Computed values

Calculations on the initial uptake of bis(cyclopentadienyl)ruthenium after the inhibitor acetic acid (100 Pa; a layer with a one-molecule gap in each cell wherever it stays) on clean ruthenium (0001) versus OH-terminated amorphous SiO2 (4.1 OH/nm²) (under 10 Pa of precursor) with transition-state theory on optB88-vdW//r²SCAN+rVV10 (no better than guessing on published processes) (remark: r2SCAN+rVV10 missed its lab check on sticking probabilities; first steps on ideal surfaces, not a film's selectivity; one patch of a glass that a learned potential made; the slab has a lower form; this approach missed its lab check on selectivity; uptake on Ru(0001) is rough) yield a lg of the substrate-to-substrate uptake rate ratio, Ru(0001) divided by SiO2, T = 150 °C of -11.4.
Calculations on an interstitial chromium atom in tetragonal stannous oxide (atoms exchanged with reservoirs of the pure elements) with r²SCAN+rVV10 with HSE06 band edges (remark: an unsure finite-size correction; a lower state may be missing; not checked against measurements) yield a formation energy ΔEf with the Fermi level at the center of the bandgap of 1.54 eV and a favoured charge state with the Fermi energy at the middle of the band gap of 1 e.
With HSE, we obtain for the F_O defect in amorphous InGaZnO4 (O site originally coordinated by Ga (1.82 Å) and two In (2.10 and 2.11 Å)) (remark: a learned potential made the glass; not checked against measurements; one site in one model; includes a lasting rearrangement of the glass) a transition level ε(+/-) measured down from the CBM of -0.86 eV.
With B2GP-PLYP-D3(BJ)//ωB97X-D3(BJ), we obtain for the gas-phase dissociative ionization e⁻ + Pt(CO)2(CNMe) → Pt(CO)2⁺ + CNMe + 2 e⁻ (CNMe: methyl isocyanide) (remark: not checked against measurements) a thermochemical threshold at 0 K of 10.43 eV.
Calculations on the reaction Ir(cyclo[C(CHCH3)CHCHCHCH])(chd)* → Ir(chd)* + cyclo[C(CHCH3)CHCHCHCH]* on Ir(211) (chd: 1,3-cyclohexadiene) with RPBE//rev-vdW-DF2 (remark: this method puts whole depositions too far uphill) yield a reaction energy for separately adsorbed reactants and products of -0.71 eV.
Calculations on boron-doped wurtzite AlN (16.7% of cation sites) with dopants filling consecutive basal planes in turn (free of stress, Al40B8N48 per cell, coherent 180° polarization switching through the hexagonal layered form) with GGA-PBEsol (remark: the same calculation in r2SCAN+rVV10 missed its lab check; real films switch at far lower fields) yield an intrinsic coercive field from max. dE/dP along the path, forward switching of 34.3 MV/cm and an intrinsic coercive field from the maximum slope of the switching path, backward of 34.6 MV/cm.
With CCSD(T)//ωB97X-D3(BJ), we obtain for the gas-phase dissociative electron attachment e⁻ + GeH(OH)3 → Ge(OH)3 + H⁻ (remark: not checked against measurements) a thermochemical threshold at 0 K of 2.88 eV.
Calculations on an N atom (bonded to 3 C, and to Ru of the surface) of intact adsorbed NEt3 on adsorbate-free Ru(0001) (adsorbate coverage of 0.99 per nm²) with r²SCAN on r²SCAN+rVV10 geometries yield a ground-state q_Bader(N) of -1.04 e, a Bader charge on N in the core-hole state, including the charge of the hole of -1.10 e and an increase in the adsorbate's Bader electron population with the core hole (an overestimate of the charge transfer) of 0.45.
Calculations on an O atom (neighbours Ga at 1.83 Å (which has 4 O), In at 2.06 Å (5 O), Zn at 2.19 Å (5 O)) in a-In–Ga–Zn–O with cation ratio In:Ga:Zn = 1:2:1 (pristine structure from quench run 2, 1 eV line broadening, absolute energy scale set by the measured peak of ZnO) with LAK with a full core hole on r²SCAN geometries (remark: such values missed their lab check; a learned potential made the glass) yield an O K-edge XANES onset energy at σ = 0.25 Mb of 531.09 eV, an O K-edge XAS intensity-weighted average energy (IWAE, 528–548 eV) of 538.41 eV, a position of the 1st of 4 absorption peaks at the O K edge of 533.3 eV, an energy position of oxygen K-edge XANES peak 2 of 4 of 536.2 eV, an O K-edge XAS peak energy E_peak (3rd of 4) of 538.6 eV and an energy of the 4th of 4 peaks in the oxygen K-edge X-ray absorption spectrum of 540.7 eV.
Calculations on the reaction CHO2* + H* → HCOOH at a full inhibitor layer of HCOOH (bound by HCOOH + OH* → CHO2* + H2O; 4.5 per nm²) on a-Al2O3 (7.2 OH/nm²) (lateral cell area: 1.11 nm²) with r²SCAN+rVV10 (remark: one patch of a glass that a learned potential made; other bonds change too; the slab has a lower form) yield a dTS(H–O) of the bond formed in the reaction of 1.05 Å, a dTS(O–H) of the bond cleaved in the reaction of 1.47 Å, a dTS(O–Al) of the bond cleaved in the reaction of 3.50 Å, a minimum possible magnitude of the transition state's imaginary frequency of 220 cm-1 and a ZPE correction to Ea of -0.09 eV.
With DD-r²SCAN, we obtain for substitutional gallium on the silicon site in quartz (silicon dioxide) in P3221, no. 154 (global-minimum configuration found for each charge state) (remark: the supercell may bias an open shell's anisotropy; not checked against measurements) a minimum principal component of the elastic dipole tensor for q = 0 (positive = expansive) of 0.9 eV, an intermediate eigenvalue of the elastic dipole tensor in charge state 0 (positive for lattice expansion) of 1.2 eV and a largest eigenvalue of the defect force-dipole tensor at charge 0 (positive when the defect expands the lattice) of 4.3 eV.
Calculations on the band of the O-H stretch of OH bonded to Hf (3 modes per cell) on hydroxylated m-HfO2(-111) with 2.3 terminal and 2.3 bridging OH groups per nm² (lateral cell size 1.3 nm²) with rev-vdW-DF2 (remark: not checked against measurements) yield an integrated IR absorption intensity per cell, polarised along the surface normal of 35 km/mol.
With r²SCAN on HSE06 geometries, we obtain for a pair made of a nitrogen vacancy and substitutional carbon on the nitrogen site in β-silicon nitride (charge +1, spin 1/2, on the N site with 3 Si at a mean 1.74 Å and the N site with 3 Si at a mean 1.74 Å, about C1 symmetry, nucleus: Si with 2 N at 1.74 Å and 1 C at 1.85 Å, 1.85 Å from the atom with the most spin) (remark: this charge is never the stable one; the isotropic part lacks core polarization) an isotropic ²⁹Si hyperfine parameter A_iso of 34.4 MHz and an anisotropic ²⁹Si hyperfine constant b (A∥ = a + 2b) of 1.20 MHz.
Calculations on the perovskite polymorph of CaHfO3 ((110)-oriented film under -2% biaxial strain, Pnma phase, pseudocubic axes with a ≤ b, single domain, constant strain, T = 0 K) with LDA (remark: not checked against measurements) yield a smallest principal component of the static permittivity tensor of 23.0, an intermediate principal static dielectric constant of 23.9 and a largest principal static dielectric constant of 28.6.
With rev-vdW-DF2, we obtain for an adlayer of atomic Cl on Ni/Si-terminated NiSi(111) (1.16 nm² cell) a work function for an areal density of 6.9 adsorbates per nm² of 5.57 eV, an average net Bader charge on each adsorbate at 6.9 nm^-2 of -0.68 e, a work function for an areal density of 8.6 adsorbates per nm² of 5.62 eV, an average net Bader charge on each adsorbate at 8.6 nm^-2 of -0.67 e, a work function for an areal density of 10.4 adsorbates per nm² of 5.72 eV and an average net Bader charge on each adsorbate at 10.4 nm^-2 of -0.67 e.
Calculations on Pca2₁ ZrO2 with 6.25% La on cation sites and 3.12% F on anion sites (unstressed, one Zr30La2O62F2 special quasi-random structure, single-domain, long axis labelled 1, positive 3 along the polarization relative to the fluorite parent phase) with r²SCAN (remark: not checked against measurements) yield a stiffness coefficient C44 of 79 GPa, a stiffness coefficient C55 of 71 GPa and a stiffness coefficient C66 of 105 GPa.
Calculations on hydrolytic silicon–silicon bond rupture facilitated by ethane-1,2-diamine in a Si(SiH3)2(OH)-SiH3 cluster representing silicon in aqueous medium (associative pathway, 3 additional explicit waters, etchant concentration 1 mol/L) with LC-ωPBE-D3(BJ)/SMD//B3LYP-D4 (remark: this method missed its lab check) yield a free energy of the product complex with respect to the isolated reactants at 25 °C of -74.3 kJ/mol.
Calculations on MoOF3(ads) → MoOF2(ads) + F(ads) on Mo(110) at an O precoverage of 10.7 nm⁻² (simulation cell of 1.12 nm² in the surface plane) with RPBE//rev-vdW-DF2 (remark: the layer has a lower arrangement that the search missed; the layer rearranges into a higher form than its reference, and a lower one may exist; the clean surface was searched harder than the layer) yield a difference in gas-referenced transition-state energy between the covered and clean surfaces (covered − clean) of 2.35 eV.
With rev-vdW-DF2//r²SCAN+rVV10, we obtain for the etch reaction ZnCl2(s) + Hacac(g) → ZnCl(acac)(g) + HCl(g) of ZnCl2 (bulk) in Pna21 (remark: only r2SCAN+rVV10 has a lab check's verdict) a net reaction energy per atom removed of 1.49 eV.
With a collision-limit estimate on CCSD(T)//PBE0-D3(BJ), we obtain for the gas-phase reaction GaMe2Et → GaMe2 + Et (remark: not checked against measurements) an upper bound on log10(k∞/s⁻¹) at 200 °C of -14.0, an upper bound on log10(k∞/s⁻¹) at 300 °C of -8.2 and an upper bound on log10(k∞/s⁻¹) at 400 °C of -4.1.
Calculations on a hydroxyl's O at interstitial H (charge +1) in a-InGaO (In:Ga = 3:1) with r²SCAN with half a core hole (remark: such values missed their lab check; a learned potential made the glass; some sites aren't minima in HSE06; some sites include a lasting rearrangement of the glass) yield an intensity-weighted mean energy of O K-edge absorption in the 528–548 eV range, averaged over 16 sites, with spectra broadened by 1 eV and calibrated to the measured peak of ZnO of 539.98 eV, an O K-edge absorption centroid (528–548 eV, 1 eV broadening, calibrated to the measured ZnO peak, minimum over 16 sites) of 539.58 eV, an O K-edge absorption centroid (528–548 eV, 1 eV broadening, calibrated to the measured ZnO peak, maximum over 16 sites) of 540.87 eV, an O K-edge centroid scatter (1σ, 16 sites) of 0.39 eV, a center of gravity of the O K-edge absorption between 528 and 548 eV, averaged over the 4 sites with 2 In and 1 Ga nearest neighbors (1 eV broadening, calibrated against the experimental ZnO peak) of 540.23 eV and an O K-edge XAS centroid (528–548 eV, 1 eV broadening, calibrated to the measured ZnO peak, averaged over the 9 O sites bonded to 3 In) of 539.82 eV.
With one-shot HSE06 on r²SCAN+rVV10 orbitals and geometries, we obtain for a wurtzite GaN (0001) slab model (space group P63mc, 4 cation layers, no substrate) (3 each of F⁻ and H⁺ adsorbed on the positive and negative surfaces, respectively, per 2×2 cell of 35 Å²) (remark: not checked against measurements; sensitive to the arrangement of H; the k-mesh can miss a band edge) an electron affinity E_vac − EC (bulk EC, surface with positive bound polarization charge) of 4.95 eV and an Eea relative to the bulk conduction-band edge (negatively polarised face) of 1.74 eV.
With LAK on r²SCAN geometries, we obtain for an O atom (neighbours Ga at 1.89 Å (which has 4 O), Ga at 1.94 Å (4 O), In at 2.18 Å (5 O), Zn at 2.28 Å (4 O); 2.11 Å from the defect) at an O vacancy (charge +1; the missing O was bonded to 1 In, 1 Ga and 1 Zn; nearest metals Zn at 1.7 Å, Ga at 1.9 Å, In at 2.6 Å, Ga at 3.0 Å and Ga at 3.0 Å) in a-In–Ga–Zn–O with cation ratio In:Ga:Zn = 1:3:2 (remark: not checked against measurements; a learned potential made the glass; this form is never the stable one in HSE06) a ¹⁷O isotropic hyperfine coupling constant of -74.7 MHz, a smallest-magnitude principal value of the ¹⁷O hyperfine tensor of -66.6 MHz, a ¹⁷O hyperfine principal value (intermediate in magnitude) of -67.1 MHz and a largest-magnitude principal value of the ¹⁷O hyperfine tensor of -90.3 MHz.
Calculations on the I⁻ + IrOI⁺ ion-pair channel of gas-phase IrOI2 under electron impact with PBE0-D3(BJ)//ωB97X-D3(BJ) (remark: not checked against measurements; a ground state's spin is unsure) yield a thermochemical threshold at 0 K of 8.64 eV.
With rev-vdW-DF2, we obtain for SiH3CH3* on W(110) (remark: this method missed its lab check on binding energies) a Gibbs adsorption energy within the harmonic approximation at 200 °C and 10 Pa of -1.66 eV, a Gibbs adsorption energy within the harmonic approximation at 300 °C and 10 Pa of -1.41 eV and a Gibbs adsorption energy within the harmonic approximation at 400 °C and 10 Pa of -1.16 eV.
Calculations on the gas-phase ligand exchange Pt(MeCp)(CH3)3 + AlH(CH3)2 → PtH(MeCp)(CH3)2 + Al(CH3)3 with r²SCAN-D4//ωB97X-D3(BJ) (remark: not checked against measurements) yield a 298 K enthalpy of the transition structure for elementary step 2 of 2 on the singlet PES relative to infinitely separated reactants of -12.9 kJ/mol.
With r²SCAN ΔSCF on r²SCAN+rVV10 geometries, we obtain for an F atom (bonded to Si of the surface; one of 2 alike) of reacted F2 (split into 2 × F (on Si)) on clean (100) surface of silicon with p(2×2) ordering of buckled dimers (adsorbate coverage of 0.85 per nm²) (remark: other products may be lower) a F 1s core-level binding energy (CLBE, from the surface's pre-adsorption vacuum level, aligned to one measured peak) of 690.42 eV.
Calculations on dicobalt hexacarbonyl tert-butylacetylene adsorbed on a free sheet of graphene (coverage 0.77 per nm², intact) with RPBE-D3//r²SCAN+rVV10 (remark: not checked against measurements) yield an adsorption energy (negative if bound) of -0.73 eV.
Calculations on gaseous GeBr2I⁻ (singlet, anion of: dibromoiodogermyl radical) with ωB97X-D3(BJ) yield a zero-point vibrational energy (ZPVE) of 0.058 eV.
Calculations on a surface O atom (bonded to 3 Zr, and to Hf of the adsorbate; 0.5 Å below the adsorbate-free surface's top heavy atom; one of 2 alike) beside the adsorbed product of the step Hf(NMe2)4 → Hf(NMe2)3* + NMe2* on clean m-ZrO2(-111) (adsorbate coverage of 0.75 per nm²) with r²SCAN ΔSCF on r²SCAN+rVV10 geometries (remark: its lab check passed, but had no case like this; the product may have lower forms) yield an O 1s core-level binding energy (CLBE, from the surface's pre-adsorption vacuum level, aligned to one measured peak) of 535.15 eV, an oxygen 1s core-electron binding energy shift (ΔCEBE) from the same level in the substrate of 0.00 eV, an initial-state contribution to the O 1s core-level shift relative to the substrate peak of 0.03 eV and a relaxation contribution to the O 1s chemical shift with respect to the substrate peak of -0.03 eV.
With ωB97M-V/SMD//B3LYP-D4, we obtain for the first intermediate in the aqueous cleavage of the Si-O bond of Si(OSi(OH)3)2F-OSi(OH)3 (a cluster model of SiO2) by acid hydrolysis with H3O⁺ (3 further explicit waters, etchant at 1 mol/L, associative path; at this point: adduct) a bond order (Wiberg) of the Si–O linkage to the departing fragment of 0.60, an IAO net charge q(Si) of the central atom of 1.96 e and a partial charge on the leaving oxygen from intrinsic atomic orbital analysis of -1.02 e.
With RPBE on rescaled rev-vdW-DF2 geometries, we obtain for Ti in place of one Al atom 5.5 Å below the Al-terminated γ-TiAl(110) surface (indices of the four-atom cell) (remark: the same calculation in rev-vdW-DF2 missed its lab check on pure metals) a Ti_Al defect formation energy with chemical potentials from solid Ti and solid Al of 0.91 eV.